{"compound": "AuCu4Al5", "space_group": "Cm", "method": "SCAN", "D(E) averaged from about 0.2 eV below to about 0.2 eV above E_F [states/eV per atom]": 0.210}